r2SCAN on HSE06 geometries gives a nitrogen monovacancy in w-aluminium nitride (charge -2, spin 1/2, about Cs symmetry, nucleus: Al with 4 N at 1.87 to 1.91 Å, 3.35 Å from the atom with the most spin, mean of 2 alike) (remark: the isotropic part lacks core polarization) an isotropic hyperfine parameter a for ²⁷Al of 10.2 MHz and an axial part b of the aluminum-27 hyperfine interaction (A∥ = A_iso + 2b) of 0.74 MHz. HSE06 gives F on O's site in alpha-Al2O3 (R-3c) (charge 0, spin 1/2, about C2 symmetry, nucleus: Al with 1 F at 1.78 Å and 5 O at 1.85 to 1.97 Å, 2.96 Å from the atom with the most spin, mean of 2 alike) (remark: this charge is never the stable one; the isotropic part lacks core polarization) an isotropic hyperfine parameter a for ²⁷Al of 24.2 MHz and an axial part b of the aluminum-27 hyperfine interaction (A∥ = A_iso + 2b) of 1.69 MHz.